DFT results

With SOGGA, we obtain for NaAuTe2 [C2/m, monoclinic] (+2% biaxial strain in the (001) plane) a volume of 31.4 Å3/atom. Calculations on Rb2LiCdF6 [Fm-3m] with r2SCAN yield a calculated band-gap energy of 0.00 eV. Calculations on PbGe3Se6 [Pm, monoclinic] (+4.5% shear strain between [100] and [010]) with rev-vdW-DF2 (remark: doubtful: it relaxed to a cell whose proportions differ from the given one's by over 8%) yield a calculated band-gap energy of 0.00 eV. With rVV10, we obtain for CH3N3O2Se [P-1, triclinic] (at 4 GPa) a lowest Γ-point phonon frequency excluding acoustic modes (imaginary reported as negative) of 54.73 cm⁻¹. Calculations on ZrTiPd2Si4 [Pm] (-0.75% biaxial strain in the (001) plane) with r2SCAN yield a volume of 15.6 Å3/atom. Calculations on AgSnSb [F-43m, cubic] with PBEsol yield a bulk elastic modulus of 68 GPa. With SevenNet-0 (machine-learned potential), we obtain for Ti3PtO [Pm-3m] a volume of 13.8 Å3/atom. Calculations on InMnVF6 [P312] with PBEsol yield a largest local magnetic moment (spin contribution) of 4.524 μB. Calculations on Hf2ReMn3 [R-3m] with LDA yield an average DOS within approximately ±0.2 eV of the Fermi level of 0.997 states/eV per atom, a spin polarization near the Fermi level of 27.33 % and a largest local magnetic moment (spin contribution) of 0.991 μB. Calculations on CdYCu4 [F-43m] with r2SCAN yield an average DOS within approximately ±0.2 eV of the Fermi level of 0.416 states/eV per atom, a shear modulus (VRH average) of 51.92 GPa, an isotropic Young's modulus in the Voigt–Reuss–Hill (VRH) scheme of 135.0 GPa, a stiffness matrix element C11 of 169.8 GPa, a stiffness matrix element C12 of 84.28 GPa and a stiffness matrix element C44 of 59.08 GPa. With MACE-MPA-0 (machine-learned potential), we obtain for MgCd4S4Te [R3m, rhombohedral] (+2.4% uniaxial strain along [0001]) an energy difference ΔE with respect to the unstrained lattice of 2.640 meV atom⁻¹ and an axial stress under uniaxial loading (tensile positive) of 1.317 GPa. With PBEsol, we obtain for CsIF6 [R-3m, rhombohedral] a bulk elastic modulus of 10 GPa. Calculations on Cd2Sn2PSb3 [C2] with MACE-MPA-0+D3(BJ) (machine-learned potential) yield a volume of 31.7 Å3/atom. Calculations on C7H8Cl2O4 [C2, monoclinic] (at 8 GPa) with r²SCAN+D3(BJ) (remark: doubtful) yield a conduction-band effective mass of 3.76 m₀. Calculations on Ti4CoAl3 [Cm, monoclinic] (+1% biaxial strain in the (001) plane, other dimensions held) with HSE06 yield a calculated band-gap energy of 0.00 eV. Calculations on PbMnZnF6 [P312, trigonal] with HSE06 yield a largest local magnetic moment (spin contribution) of 4.639 μB.